formula & symmetry & case & method & defect formation energy [eV] \\
\hline
ZrTaSeTe$_3$ & P3m1 & neutral vacant Te site (site 1 of 3), 24-atom cell, from the pure elements & r2SCAN+D3(BJ) & 1.79 \\